Calculated properties

Calculations on ordered Mg$_{0.2}$Zn$_{0.8}$Se (space group I-4) with BEEF-vdW yield an orientationally averaged effective hole mass (harmonic average) of 0.295 mₑ.

Calculations on Mo$_2$S$_2$SeTe (space group C2/m) with DFT-LDA yield an orientationally averaged effective hole mass (harmonic average) of 1.138 mₑ.

Calculations on a substitutional mercury impurity at the cadmium site (HgCd) in CdZn$_3$STe$_3$ (space group Pm) (1 out of 4) with r2SCAN+D3(BJ) yield a calculated widest DOS gap near the Fermi level E$_F$ of 1.169 eV and a calculated energy of the lowest unoccupied state relative to the highest occupied state of 1.169 eV.

With r²SCAN, we obtain for a (11-20) surface slab of LiCrSe$_2$ (film thickness ~7 Å, {110}-oriented with respect to the parent cubic axes, Cu in place of the outermost Li) an electron affinity χ of 5.0 eV.

With PET-MAD-S 1.6 (machine-learned potential), we obtain for NbW2Mo3 (space group Cmmm) a frequency of the lowest Γ-point optical mode (negative values denote imaginary frequencies) of 133.2 cm-1.

Calculations on HfTaW$_2$Si$_2$ (space group Fmm2) with r²SCAN yield an electronic DOS in a window of about ±0.2 eV centered on the Fermi energy of 0.673 states/eV per atom.

Calculations on a neutral vacant tin site (VSn) in PbSnSeTe (space group P2/m) (periodic cell with 32 atoms) with r²SCAN yield a mean radial shift ⟨Δr⟩ of the defect's first neighbours (negative if inward) of 0.103 angstrom and a maximum atomic displacement in the host lattice of 0.314 angstrom.

With r2SCAN+rVV10, we obtain for the neutral sulfur self-interstitial (S$_{i}$) in TaMo$_3$SSe$_7$ (space group P3m1) (periodic cell with 36 atoms) an electronic DOS in a window of about ±0.4 eV centered on the Fermi energy of 0.278 states/eV per atom.

With HSE, we obtain for a neutral vacant oxygen site (Va$_{O}$) in UV$_2$O$_6$ (space group P-31m) (vs. pure elements, 27 atoms/cell) (remark: doubtful: it includes the strain energy of another functional's geometry) an energy of formation of 3.0 eV.

Calculations on Zr2Ag2In3Sn (space group Fmmm) with HSE yield a V/N of 21 Å³/atom.

With DFT-LDA, we obtain for a substitutional lithium impurity at the tin site (LiSn) in 1T-SnSe$_2$ (space group P-3m1) (1 out of 9) (remark: doubtful: it includes the strain energy of another functional's geometry) a substitutional energy of 0.8 eV.

Calculations on a substitutional hafnium impurity at the calcium site (HfCa) in Ca$_2$AuZn$_4$Si$_3$ (space group P-4m2) (1 out of 8) with r²SCAN yield an electronic DOS in a window of about ±0.4 eV centered on the Fermi energy of 0.238 states/eV per atom.

Calculations on the UCuBi$_2$ (100) surface (space group P4/nmm) (6.8 Å thin film) with HISS (remark: not the ground state) yield an electron work function of 4.1 eV.

With rVV10, we obtain for a nanosheet of Ti$_2$CF$_2$ (space group P-3m1) (layer count 3) a cleaving energy of 0.4 J/m².

With r2SCAN+rVV10+SOC, we obtain for Ge substituting for Sn (next to 2 Bi, 6 Sc and 4 Sn) in Sc2Sn3Bi (space group I41/amd) (1 in 12) (remark: doubtful: it includes the strain energy of another functional's geometry) a substitutional energy of 0.1 eV.

With r2SCAN+D3(BJ), we obtain for a neutral In vacancy (site 2 of 5) in In5Al3As8 (space group Pm) (32-atom cell) a maximum spin magnetic moment on a single atom of 0.381 Bohr magnetons.